formula & case & functional & remark & vertical ionisation energy (VIE) [eV] & adiabatic IE [eV] & vertical electron affinity [eV] & adiabatic electron affinity (EA_a) [eV] & anion vertical electron detachment energy (VEDE) [eV] \\
\hline
gaseous GaH2(SiMe3) & name: dihydrido(trimethylsilyl)gallium & B2GP-PLYP-D3(BJ)//ωB97X-D3(BJ) & not checked against measurements & 8.81 & 7.90 & 0.31 & 0.50 & 0.99 \\